DFT results

compound	symmetry	system	functional	remark	E_vac − E_F [eV]
(010) Ag1 Cu5 surface	Cmmm, no. 65	10.9 Å film	HISS	-	4.40
FeNi5	Cmmm	(010) surface, 5.2 Å film	DFT (LDA)	-	4.64
Co1 Pt1 Se4	-	sheet	r²SCAN+rVV10	-	5.79
Cu7 Zn2	-	(10-10) film, about 12 Å thick, with Au for the outermost Cu	OFR2	-	4.81
(110) Ag1 Sr2 Zn1 surface	P4/mmm, no. 123	10.9 Å film	HSE12	-	2.73
(001) Ge1 Pt1 Yb1 surface	Pnma, no. 62	3.7 Å film	DFT-r2SCAN	-	2.86
(110) Pt4 Rh1 V5 surface	P4/mmm, no. 123	7.6 Å film	AM05	-	4.38
Rh2AgSn2	-	(100) film, about 11 Å thick (on the ordered crystal's own axes)	DFT-r2SCAN	-	4.47
(100) ordered PdGe₀.₅Si₀.₅ surface	P2₁, no. 4	4.9 Å film	DFT (LDA)	-	4.75
Cu2 Ni1 Ti1	-	(001) film, about 10 Å thick ({001} on the underlying tetragonal axes), with Ag for the outermost Cu	vdW-DF-cx	-	4.10
(010) Ca2 Mn2 N1 P2 surface	C2/m, no. 12	5.5 Å film	DFT-PBEsol	-	3.82
Au4 In1 Mg1 Sc2	-	(11-20) film, about 12 Å thick ({110} on the underlying cubic axes), with Ga for the outermost In	HSEsol	-	4.03
(110) Hf2 In1 Pt2 Sb1 surface	I4̄2d, no. 122	8.9 Å film	mBEEF	-	4.36
(112̄0) Si1 Ti2 surface	P6₃/mmc, no. 194	8.8 Å film	DFT-PBEsol	doubtful	4.34
(0001) As8 Pd3 Rh1 surface	R3̄, no. 148	3.5 Å film	DFT (LDA)	-	5.03
YCuP	P-6m2	(11-20) surface, 9.7 Å film	DFT-r2SCAN	-	3.67
(100) Al5 Co1 Cu4 surface	C2/m, no. 12	20.0 Å film	r²SCAN+rVV10	-	4.21
Ca3Ga4Si2	-	(110) film, about 8 Å thick (on the ordered crystal's own axes), with Li for the outermost Ca	vdW-DF-C09	-	3.82
(101̄0) P2 Pd1 W1 surface	P6₃/mmc, no. 194	11.8 Å film	r²SCAN+SOC	-	4.89
In1 Ti1	-	(001) film, about 10 Å thick ({10-10} on the underlying hexagonal axes), with Ga for the outermost In	DFT-PBEsol	-	4.64
magnesium silicide (Mg₂Si)	Pnma, no. 62	(001) surface plane, 8.0 Å film	r²SCAN+D4	-	3.45
RuNi4Al5	C2/m	(100) surface, 11.8 Å film	HSE12s	-	4.23
(010) Al4 Mg2 Sr3 surface	C2/m, no. 12	9.6 Å film	vdW-DF3-opt1	-	3.38
S2 Se2 Ta1 W1	-	arsenic at the selenium position (As_Se) (next to 1 Ta and 2 W) in a sheet, 1 in 12	DFT-HSE06	doubtful	5.92